First-principles data

IrMnNiV (Pmmm), +1% uniaxial deformation along [100]
functional: r2SCAN+rVV10
remark: doubtful
volume: 13 Å³/atom

ordered Sb2Te2Se0.5S0.5 (P2/m)
functional: r2SCAN+rVV10
volume: 30 Å³/atom